- cubic Y2O3 [Ia-3], N on O's site, net spin 1 μB at charge +4 and 2 μB at charge +3, in a metastable form at charge +3: HISS (remark: it has rearranged away from the named sites; one charge is never the lowest (negative U); a lower electronic state was found; such values missed their lab check) structural relaxation energy of the q = +4 state from the atomic positions of the q = +3 state 1.12 eV, dimensionless Huang–Rhys coupling constant S for the defect relaxing in charge state +4 from its charge +3 geometry 32, effective mode energy in charge state +4, one-dimensional +4/+3 configuration coordinate 29 meV, structural relaxation energy of the q = +3 state from the atomic positions of the q = +4 state 1.14 eV, dimensionless Huang–Rhys coupling constant S for the defect relaxing in charge state +3 from its charge +4 geometry 32, effective mode energy in charge state +3, one-dimensional +4/+3 configuration coordinate 31 meV
- 3C-gallium(III) phosphide, Cr_{Ga}, charge -2, spin 5/2, about Td symmetry, nucleus: P with 3 Ga at 2.31 Å and 1 Cr at 2.40 Å, 2.4 Å from the atom with the most spin, mean of 4 alike: PBEsol on HSE06 geometries (remark: the isotropic part lacks core polarization; in a test radical the isotropic part was over 25% off the all-electron value) ³¹P Fermi contact hyperfine constant -30.3 MHz, ³¹P anisotropic hyperfine coupling constant b (A∥ = a + 2b) -0.25 MHz
- aqueous cleavage of the Si-H bond of SiH(NH2)2-H (a cluster model of hydrogen-rich nitride or polysilazane) by water, associative route in pure H₂O, 3 explicit waters in addition to the reactants: DLPNO-CCSD(T)/CBS//B3LYP-D4 plus ωB97M-V/SMD solvation (remark: this method missed its lab check) Gibbs energy of the fourth transition state relative to the separated reactants (Si-O forms and 2 H transfers, 25 °C) 47.8 kJ/mol, Gibbs free energy change from the separated reactants to the fourth intermediate (an adduct) at 25 °C -27.5 kJ mol⁻¹, Gibbs free energy at 25 °C of the fifth transition structure (breaking Si–H bond) referenced to the infinitely separated reactants 45.4 kJ mol⁻¹, Gibbs energy of the fifth intermediate relative to the separated reactants (with the bond broken and a new group on the center, 25 °C) 10.3 kJ/mol, ΔG of the sixth saddle point relative to separated reactants, transfer of H, 25 °C 12.7 kJ mol⁻¹, Gibbs energy ΔG of the post-reactive complex relative to the reactants at infinite separation (25 °C) -99.4 kJ mol⁻¹
- magnesium- and zirconium-codoped wurtzite AlN, with 8.33% and 8.33% of cation sites occupied, respectively, (0001)-oriented film at -2% epitaxial strain, biaxial, one Al40Mg4Zr4N48 special quasirandom structure, uniform switching through the hexagonal layered (h-BN-type) phase: DFT (PBEsol) (remark: the same calculation in r2SCAN+rVV10 missed its lab check; real films switch at far lower fields) homogeneous-switching coercive field from the path's steepest slope, forward 35.3 MV/cm, backward intrinsic coercive field (maximum-slope estimate from the switching path) 34.8 MV/cm